First-principles data

RPBE//rev-vdW-DF2 run on Ir(acac)(CO)2 adsorbed on Ir(111) precovered with 15.5 Zn per nm², 1.61 nm² cell, acac: acetylacetonate (remark: the same calculation in rev-vdW-DF2 missed its lab check on clean surfaces; it binds differently on the clean surface) finished: change in adsorption energy from the clean surface (positive if weaker) = 1.39 eV
r2SCAN+rVV10//rev-vdW-DF2 run on Mo((CH3)3CN)2Cl2 adsorbed on Mo(110) precovered with 11.4 O per nm², 1.75 nm² cell (remark: the same calculation in rev-vdW-DF2 missed its lab check on clean surfaces; the layer rearranges into a higher form than its reference, and a lower one may exist; it may split as it lands; an adsorbed state may be short-lived; the layer has a lower arrangement that the search missed) finished: change in adsorption energy from the clean surface (positive if weaker) = 3.45 eV
rev-vdW-DF2 run on Ru(Me-amd)(CO) adsorbed on Ru(10-15) precovered with 11.8 O per nm², 1.35 nm² cell, Me-amd: N,N'-dimethylacetamidinate (remark: this method missed its lab check on clean surfaces; the search may have missed a lower arrangement of the layer; it binds differently on the clean surface) finished: change in adsorption energy from the clean surface (positive if weaker) = 2.44 eV
rev-vdW-DF2 run on SiH3SiH2 on Ni-terminated δ-Ni2Si(100) (b < a < c setting) with 5.7 Cl nm⁻² preadsorbed, slab area 1.05 × 10⁻¹⁴ cm² per cell (remark: this method missed its lab check on clean surfaces; the layer rearranges into a higher form than its reference, and a lower one may exist; an adsorbate has partly split; a bond is so stretched that an adsorbate may be little more than its pieces) finished: change in adsorption energy from the clean surface (positive if weaker) = 1.09 eV
RPBE//rev-vdW-DF2 run on Ni(iPr-amd)2 adsorbed on Al/Ni-terminated NiAl(110) precovered with 2.4 CH3 per nm², 1.64 nm² cell, iPr-amd: N,N'-diisopropylacetamidinate (remark: the same calculation in rev-vdW-DF2 missed its lab check on clean surfaces; it binds differently on the clean surface) finished: change in adsorption energy from the clean surface (positive if weaker) = 0.14 eV
optB88-vdW//rev-vdW-DF2 run on MoH2Cp2 adsorbed on Si-terminated tetragonal MoSi2(112) precovered with 3.0 (Cp) per nm², 1.65 nm² cell (remark: the same calculation in rev-vdW-DF2 missed its lab check on clean surfaces; an adsorbed state may be short-lived; the search may have missed a lower arrangement of the layer; it binds differently on the clean surface) finished: change in adsorption energy from the clean surface (positive if weaker) = 0.23 eV
r2SCAN+rVV10//rev-vdW-DF2 run on Ti(CH3CH(CH3)O)4 adsorbed on Si-terminated C54-TiSi2(111) precovered with 3.3 N(CH3)2 per nm², slab area 1.82 × 10⁻¹⁴ cm² per cell (remark: the same calculation in rev-vdW-DF2 missed its lab check on clean surfaces; it binds differently on the clean surface) finished: change in adsorption energy from the clean surface (positive if weaker) = 1.19 eV
optB88-vdW//rev-vdW-DF2 run on Si2Cl6 adsorbed on Ni/Si-terminated NiSi(111) precovered with 1.9 (Cp) per nm², 1.54 nm² cell (remark: the same calculation in rev-vdW-DF2 missed its lab check on clean surfaces; the clean surface's cell may differ in width) finished: change in adsorption energy from the clean surface (positive if weaker) = -0.25 eV
RPBE//rev-vdW-DF2 run on SiH2Cl2 adsorbed on Si-terminated CoSi2(111) precovered with 4.0 (Cp) per nm², 1.49 nm² cell (remark: the same calculation in rev-vdW-DF2 missed its lab check on clean surfaces; the layer has a lower arrangement that the search missed; the clean surface's cell may differ in width) finished: change in adsorption energy from the clean surface (positive if weaker) = 0.04 eV
optB88-vdW//rev-vdW-DF2 run on RhCl(CO)2 adsorbed on H-precovered Rh(211) with 11.2 H atoms per nm², slab area 1.07 × 10⁻¹⁴ cm² per cell (remark: the same calculation in rev-vdW-DF2 missed its lab check on clean surfaces; an adsorbed state may be short-lived; it may split as it lands) finished: change in adsorption energy from the clean surface (positive if weaker) = 0.59 eV
rev-vdW-DF2 run on HI adsorbed on Si-terminated tetragonal WSi2(112) precovered with 6.4 I per nm², 1.24 nm² cell (remark: this method missed its lab check on clean surfaces; the surface itself rearranges; an adsorbed state may be short-lived) finished: change in adsorption energy from the clean surface (positive if weaker) = 0.06 eV
RPBE//rev-vdW-DF2 run on atomic H adsorbed on Co/Si-terminated CoSi(100) precovered with 1.9 (Cp) per nm², 1.56 nm² cell (remark: the same calculation in rev-vdW-DF2 missed its lab check on clean surfaces; the clean surface's cell may differ in width) finished: change in adsorption energy from the clean surface (positive if weaker) = 0.01 eV